DFT results

r²SCAN+rVV10 with HSE06 band edges gives F-43m AlP(110) on R-3m Ba3V2O8(01-15) a VBO (AlP − Ba3V2O8) of 3.20 eV and a CBO (AlP − Ba3V2O8) of 0.13 eV. r²SCAN with HSE06 band edges predicts that the VH2/6H-SiC(0001) contact (remark: this method failed its lab check) has a φBn of 0.25 eV and a φBp of 2.65 eV. r²SCAN+rVV10 with HSE06 band edges gives hexagonal TaB2(10-12)/triclinic In4Sn3O12(01-1) (remark: this method failed a lab check: a barrier's change between two metals on one substrate) a φBn of -0.63 eV and a φBp of 3.41 eV. r²SCAN+rVV10 gives Ni(001) on a TiB(101) (FeB type) substrate (remark: this method failed its lab check) a work of separation (WoS) of 4.59 J m-2, a metal–substrate work of adhesion Wa (not exceeding 2σ_metal) of 4.59 J m-2 and a Young contact angle θY of 55 degrees. r²SCAN+rVV10 gives tetragonal Mn3Ga(112) on trigonal CaMg2Sb2(0001) (remark: this method failed a lab check: work of separation) a work of interfacial separation of 1.17 J m-2. r²SCAN+rVV10 predicts that rhombohedral AlF3(10-14) on tetragonal TiAl(101) (remark: this method missed its lab check) has a bulk static εzz of the film material (z along the film normal) of 4.94 and a bulk-crystal electronic permittivity of the film material in the film's out-of-plane direction of 1.98. r²SCAN+rVV10 gives tetragonal BiOCl(001) on hexagonal Ti(10-11) (remark: an idealized interface; this method failed its lab check) an ion-relaxed inverse interfacial capacitance Ci⁻¹ of 2.9 m²/F and an added EOT (electronic + ionic response) of 1.0 Å. r²SCAN+rVV10 gives Sb(0001) on a Ta-terminated Ta2N(0001) (ε-Fe2N type) substrate a work of separation (WoS) of 2.76 J m-2, a metal–substrate work of adhesion Wa (not exceeding 2σ_metal) of 0.60 J m-2, a Young contact angle θY of 0 degrees and an interfacial spacing d of 2.15 Å. r²SCAN+rVV10 predicts that F-43m GaSb(100) on Pnma MoO3(100) has a work of interfacial separation of 0.49 J m-2, a shortest interatomic distance across the interface of 1.94 Å and a dipole potential step across the interface of -2.18 eV. a dielectric-dependent hybrid+SOC gives the Sr0.5Pb0.5Ti0.75Ge0.25O3/YGa0.5In0.5O3 heterojunction, pseudomorphic on KTaO3(001) a VBO (Sr0.5Pb0.5Ti0.75Ge0.25O3 − YGa0.5In0.5O3) of 0.946 eV, a calculated band gap Eg of Sr0.5Pb0.5Ti0.75Ge0.25O3 of 2.783 eV and a calculated band gap Eg of YGa0.5In0.5O3 of 5.299 eV. r²SCAN+rVV10 with dielectric-dependent hybrid r²SCAN band edges predicts that the chalcopyrite ZnSnSb2(110)/cubic CdSe(110) interface (remark: not checked against measurements) has a VBO (ZnSnSb2 − CdSe) of 1.63 eV and a CBO (ZnSnSb2 − CdSe) of 0.20 eV. r²SCAN+rVV10 predicts that Pm-3m LaPd3(100) on P-421m BaSe3(100) (remark: this method failed a lab check: work of separation) has a work of interfacial separation of 2.45 J m-2. HSE06+SOC gives the Al0.8125Ga0.1875P/Al0.0625Ga0.9375P heterojunction, pseudomorphic on Al0.625Ga0.375P(001) a CBO (Al0.0625Ga0.9375P − Al0.8125Ga0.1875P) of 0.415 eV, a VBO (Al0.8125Ga0.1875P − Al0.0625Ga0.9375P) of -0.464 eV, a calculated band gap Eg of Al0.8125Ga0.1875P of 2.239 eV and a calculated band gap Eg of Al0.0625Ga0.9375P of 2.191 eV. r²SCAN+rVV10 predicts that Pnma SrZrO3(010) on Fm-3m Rh(100) (remark: it rests on a soft mode; this method missed its lab check) has a static relative permittivity of the film normal to the interface of 34.6. DFT-r2SCAN predicts that the Mg impurity in Ti at T = 900 K has a ΔG_seg (bulk → GB) of -0.180 eV, an E_seg at the most stable site of -0.107 eV and an excess volume per solute atom of 2.692 Å^3. r²SCAN+rVV10 predicts that α-W(110) on orthorhombic TaVO5(100) has a shortest interatomic distance across the interface of 2.02 Å and a dipole potential step across the interface of -1.11 eV.